Calculated properties

[LAK] Ba2 O6 Pb1 Zr1 in P4/mmm: mean electron mass = 0.31 m_e
[rev-vdW-DF2] Pb4SSeTe2 in C2/m, -1.5% uniaxial strain along [100] (remark: doubtful): mean electron mass = 0.12 m_e
[PBEsol+SOC] RbCl in Pm-3m, -0.5% biaxial strain in the (110) plane: mean electron mass = 0.36 m_e; vs expt.: unstrained RbCl (Fm-3m): electron mass 1 m_e (polaron mass, low magnetic field, approximate, cyclotron resonance)
[DFT (PBEsol)] ordered Mg₀.₄Zn₀.₆S in R3m, +3% biaxial strain parallel to (0001): mean electron mass = 0.19 m_e
[RPBE] Li1 Na2 S3 in Amm2, -1% biaxial strain parallel to (001): mean electron mass = 0.33 m_e
[DFT (PBEsol)] Ca1 Li1 Nb1 O6 Sn1 in F4̄3m (remark: doubtful): mean electron mass = 1.56 m_e
[DFT (PBEsol)] YLuSi2O7 in C2, on the lattice of LuInSi2O7: mean electron mass = 0.50 m_e
[PBE+D3(BJ)] W4Se7Te in P3m1, +3% biaxial strain in the (0001) plane, other dimensions held: mean electron mass = 0.46 m_e
[PBE+rVV10L] strontium aluminum niobate (Sr₂AlNbO₆) in P4/mmm (remark: doubtful): mean electron mass = 0.39 m_e
[DFT (PBEsol)] dicesium trisulfide (Cs₂S₃) in Cmc2₁, sheared by +5.4% between the [010] and [001] axes: mean electron mass = 0.64 m_e
[DFT (PBEsol)] ordered Ge₀.₅Si₀.₅O₂ in I4₁md: mean electron mass = 0.34 m_e
[DFT-LDA] Cs1 Cu1 O2 in Cmcm (remark: doubtful): mean electron mass = 4.82 m_e
[DFT (PBEsol)] Ca2 Cl7 Rb3 in I4/mmm, +1% biaxial strain parallel to (110): mean electron mass = 0.43 m_e
[DFT (PBEsol)] BaSrHf2O6 in P4/mmm: mean electron mass = 0.46 m_e
[DFT (PBE)] As2 Ga3 P1 in Cm, uniaxial strain ∥ [001]: +2.4%: mean electron mass = 0.04 m_e
[DFT (PBEsol)] As1 Li2 O6 Ta1 in R3, fixed Li₂TaNbO₆ cell: mean electron mass = 0.65 m_e
[DFT (PBEsol)] O4 Pb1 Ti1 in Cmmm, +1.2% biaxial strain parallel to (001): mean electron mass = 0.28 m_e
[DFT (PBE)] Ca1 S2 Te1 Zn2 in Imm2: mean electron mass = 0.20 m_e
[DFT (PBEsol)] ordered Sn₀.₅Si₀.₅O₂ in I4₁md, +2.4% biaxial strain in (001), no Poisson relaxation: mean electron mass = 0.26 m_e
[DFT (r2SCAN)] ordered BaZr₀.₅Ti₀.₅O₃ in Fm3̄m, P = 2.5 GPa: mean electron mass = 0.65 m_e
[DFT (PBEsol)] Sn2GeSiO8 in I-4: mean electron mass = 0.22 m_e
[DFT (PBEsol)] Li2 O5 Sn2 in Ccc2, uniaxial strain ∥ [010]: +0.5%: mean electron mass = 0.41 m_e
[GFN1-xTB (tight binding)] anatase (titanium dioxide), -2% biaxial strain parallel to (110) (remark: doubtful): mean electron mass = 1.01 m_e; vs expt.: unstrained TiO2 (anatase, I41/amd): electron mass 1 m_e (smallest effective mass, slightly oxygen-deficient)
[MS2] Ga3AlP4 in Cm, -1.5% biaxial strain in the (001) plane: mean electron mass = 0.36 m_e
[DFT (r2SCAN)] Ca1 Hf2 O6 Sn1 in Amm2: mean electron mass = 0.83 m_e
[DFT (PBE)] ordered RbCdCl₁.₅I₁.₅ in P4̄m2, fixed Cs₂Cd₂Cl₃I₃ cell: mean electron mass = 0.16 m_e
[DFT (PBE)] ordered Sn₀.₅Si₀.₅Se₂ in I4̄: mean electron mass = 0.81 m_e
[PBEsol+U] ordered Mg₀.₅Cd₀.₅Se in R3m, P = 4.5 GPa: mean electron mass = 0.13 m_e
[r²SCAN+D3(BJ)] ordered CdS₀.₄Se₀.₂Te₀.₄ in R3m: mean electron mass = 0.10 m_e
[DFT (PBEsol)] ordered Hf₀.₅Zr₀.₅SnO₄ in P422: mean electron mass = 0.44 m_e
[DFT (r2SCAN)] NaLiNb2O6 in R3, +2% biaxial strain in the (0001) plane: mean electron mass = 1.15 m_e
[SCAN] O9 Pb3 Sn1 Ti2 in Pmm2: mean electron mass = 0.60 m_e